First-principles data

Sr₁₂Al₁₄O₃₃ (#82)
functional: r2SCAN
average QTAIM charge of Sr: 1.62 e
average QTAIM charge of Al: 2.56 e
average QTAIM charge of O: -1.67 e

Sr₂ScMg₃Sn₄ (#115)
functional: r2SCAN
average QTAIM charge of Sr: 1.40 e
average QTAIM charge of Sc: 1.42 e
average QTAIM charge of Mg: 1.44 e
average QTAIM charge of Sn: -2.14 e

C12H9BrN2O2S (P-1)
functional: r²SCAN+rVV10
average QTAIM charge of C: 0.08 e
average QTAIM charge of H: 0.17 e
average QTAIM charge of O: -1.39 e
average QTAIM charge of N: -1.40 e
average QTAIM charge of S: 3.17 e
average QTAIM charge of Br: -0.11 e

Ru₄Ir₅ (#139)
functional: r2SCAN
average QTAIM charge of Ru: 0.24 e
average QTAIM charge of Ir: -0.19 e

HfZr₂Pd₄As₄ (#6)
functional: r2SCAN
average QTAIM charge of Hf: 1.71 e
average QTAIM charge of Zr: 1.70 e
average QTAIM charge of Pd: -0.46 e
average QTAIM charge of As: -0.81 e

W₅Mo (#65)
functional: r2SCAN
average QTAIM charge of W: -0.03 e
average QTAIM charge of Mo: 0.13 e

HfTiTa₂B₄ (#25)
functional: r2SCAN
average QTAIM charge of Hf: 1.30 e
average QTAIM charge of Ti: 1.25 e
average QTAIM charge of Ta: 1.16 e
average QTAIM charge of B: -1.22 e

GeSiO₄ (#152)
functional: r2SCAN
average QTAIM charge of Ge: 2.61 e
average QTAIM charge of Si: 3.35 e
average QTAIM charge of O: -1.49 e

PrIrIn₅ (#123)
functional: r2SCAN
average QTAIM charge of Pr: 1.25 e
average QTAIM charge of Ir: -1.37 e
average QTAIM charge of In: 0.02 e

Y₆AgSe₅ (#12)
functional: r2SCAN
average QTAIM charge of Ag: -2.16 e
average QTAIM charge of Y: 1.71 e
average QTAIM charge of Se: -1.62 e

Na2CeUSe4 (P2/m)
functional: r²SCAN+rVV10
average QTAIM charge of Na: 0.86 e
average QTAIM charge of Ce: 1.78 e
average QTAIM charge of U: 1.84 e
average QTAIM charge of Se: -1.33 e

Zr₂TaC₃ (#139)
functional: r2SCAN
average QTAIM charge of Zr: 1.99 e
average QTAIM charge of Ta: 2.03 e
average QTAIM charge of C: -2.00 e

Ir₂SnSb (#26)
functional: r2SCAN
average QTAIM charge of Ir: -0.81 e
average QTAIM charge of Sn: 0.92 e
average QTAIM charge of Sb: 0.70 e

Ru₂Rh (#8)
functional: r2SCAN
average QTAIM charge of Ru: 0.07 e
average QTAIM charge of Rh: -0.15 e

ScCoGa₂ (#63)
functional: r2SCAN
average QTAIM charge of Sc: 1.56 e
average QTAIM charge of Co: -0.90 e
average QTAIM charge of Ga: -0.33 e

Ta₃C₂ (#167)
functional: r2SCAN
average QTAIM charge of Ta: 1.36 e
average QTAIM charge of C: -2.04 e